ZrTiSeTe<sub>3</sub> in Pm by r2SCAN+D3(BJ) => mean atomic volume 27.7 Å3/atom
Ga2Se2S in I41md by DFT (r2SCAN) => E<sub>f</sub> -0.71 eV atom⁻¹
SrMgPF in P4/nmm by HSE06+BSE => median optical transition energy 4.957 eV
Nb<sub>4</sub>Mn<sub>3</sub>Fe in Pmmm by DFT-PBEsol => E<sub>f</sub> -0.13 eV atom⁻¹
HfCoPdIn in P4/nmm by v2-sregTM => DOS within ~0.4 eV of E<sub>F</sub> 0.503 states/eV per atom, spin polarisation of the electronic states near the Fermi level 7.14 %, largest local magnetic moment (spin contribution) 1.082 μ_B
LaNb2Si2C in P4/mmm by DFT-PBEsol => mean atomic volume 17.3 Å3/atom
Ag2ScInS4 in I-4, 1 + 1 superlattice by DFT-PBEsol => mean atomic volume 23.5 Å3/atom
HfNbCSe in P-6m2 by WC (remark: doubtful: it includes the strain energy of another functional's geometry) => E<sub>f</sub> -1.00 eV atom⁻¹
MoWV8 in P4/m, 1 + 1 superlattice by AM05 => DOS within ~0.4 eV of E<sub>F</sub> 1.357 states/eV per atom
Pt<sub>2</sub>B in P6<sub>3</sub>/mmc by HISS => theoretical band gap E<sub>g</sub> 0.00 eV
NiSnSb<sub>2</sub> in P3m1 by MACE-MPA-0 (machine-learned potential) => mean atomic volume 28.8 Å3/atom
Tm<sub>2</sub>PdPtSb<sub>2</sub> in P-4m2, 1:1 superlattice by DFT (LDA) => DOS within ~0.4 eV of E<sub>F</sub> 3.308 states/eV per atom, spin polarisation of the electronic states near the Fermi level -85.18 %, largest local magnetic moment (spin contribution) 1.460 μ_B
MoNi<sub>3</sub> in P6<sub>3</sub>/mmc by DFT (LDA) => DOS within ~0.4 eV of E<sub>F</sub> 1.089 states/eV per atom
TiMnCo<sub>4</sub>Sn<sub>2</sub> in P4/mmm, 1:1 superlattice by DFT (r2SCAN) => DOS within ~0.4 eV of E<sub>F</sub> 0.375 states/eV per atom, spin polarisation of the electronic states near the Fermi level 51.02 %, Voigt–Reuss–Hill shear modulus 91.51 GPa, Young's modulus (Voigt–Reuss–Hill average) 233.2 GPa, largest local magnetic moment (spin contribution) 3.606 μ_B, Poisson's ratio from the Hill-averaged bulk and shear moduli 0.274
TaNbMo<sub>6</sub> in P4/mmm, 1:1 superlattice by DFT (LDA) (remark: doubtful: it includes the strain energy of another functional's geometry) => E<sub>f</sub> -0.09 eV atom⁻¹
USbSe in P4/nmm by DFT (r2SCAN) => DOS within ~0.4 eV of E<sub>F</sub> 0.815 states/eV per atom, spin polarisation of the electronic states near the Fermi level 81.50 %, largest local magnetic moment (spin contribution) 2.596 μ_B; vs experimental value: ordered moment 1.5 μB (ZrSiS type, for U)
TlRbLi<sub>2</sub>TeSe in P4mm, 1:1 superlattice by MACE-MPA-0 (machine-learned potential) => Voigt–Reuss–Hill shear modulus 5.11 GPa, Young's modulus (Voigt–Reuss–Hill average) 13.70 GPa, elastic tensor component C<sub>11</sub> 33.33 GPa, elastic tensor component C<sub>12</sub> -2.00 GPa, elastic tensor component C<sub>13</sub> 11.33 GPa, elastic tensor component C<sub>33</sub> 20.29 GPa
Ca<sub>2</sub>MoSeO<sub>8</sub> in I-4, 1:1 superlattice by MS2 (remark: doubtful: it includes the strain energy of another functional's geometry) => E<sub>f</sub> -2.13 eV atom⁻¹
LiTaFeSn in F-43m by PBEsol+DMFT => largest persistent d-electron local moment in the paramagnet 0.083 μ_B, largest equal-time local magnetic moment of any d shell 1.707 μ_B
La<sub>2</sub>Pt<sub>2</sub>CuAuZn<sub>4</sub> in P-4m2, 1:1 superlattice by DFT (r2SCAN) => DOS within ~0.4 eV of E<sub>F</sub> 0.527 states/eV per atom
cubic perovskite lanthanum aluminate by MACE-MPA-0 (machine-learned potential) => E<sub>f</sub> -3.46 eV atom⁻¹; vs experimental value: La2Al2O6 (R-3c): formation enthalpy -3588 kJ/mol (298 K)
LaTaFeSn<sub>2</sub> in Cmme, 1:1 superlattice by DFT-PBEsol => mean atomic volume 22.2 Å3/atom
rocksalt lead selenide by GAM => polycrystalline P-wave velocity 3.096 km s⁻¹, transverse elastic wave velocity in the polycrystal 1.804 km s⁻¹, Debye characteristic temperature from elastic data 186.7 K; vs experimental value: longitudinal speed of sound 3200 m/s (300 K, ultrasonic pulse-echo), transverse speed of sound 1750 m/s (300 K, ultrasonic pulse-echo), Debye temperature 138 K (cubic, single crystal)
PtPdNiAl in Pmmm by DFT-PBEsol => DOS within ~0.4 eV of E<sub>F</sub> 0.859 states/eV per atom, spin polarisation of the electronic states near the Fermi level -16.45 %, largest local magnetic moment (spin contribution) 0.303 μ_B, highest Gamma-point phonon wavenumber of the calculated cell 282.8 cm-1